Q: What does LAK on r²SCAN geometries give for a Zn atom (bonded to 4 O; 3.88 Å from the defect) at interstitial H (charge +1; as a hydroxyl; nearest metals Ga at 2.3 Å, Zn at 2.4 Å, Zn at 2.5 Å, Ga at 2.6 Å and Zn at 3.2 Å) in amorphous InGaZnO4 (cooled at 3 K/ps) (remark: such values missed their lab check; a learned potential made the glass)?
A: The ⁶⁷Zn quadrupolar coupling constant C_Q is 12.0 MHz.

Q: What does LAK on r²SCAN geometries give for a Zn atom (bonded to 4 O; to 5 O without the defect; 2.87 Å from the defect) at interstitial H (charge -1; as H on metal; nearest metals Zn at 1.7 Å, Zn at 1.7 Å, Zn at 2.9 Å, Ga at 3.0 Å and Zn at 3.3 Å) in a-In–Ga–Zn–O with cation ratio In:Ga:Zn = 1:3:6 (remark: such values missed their lab check; a learned potential made the glass; usually not the lowest form at this charge; includes a lasting rearrangement of the glass; the sign means little, as η is near 1)?
A: The ⁶⁷Zn quadrupolar coupling constant C_Q is -22.3 MHz.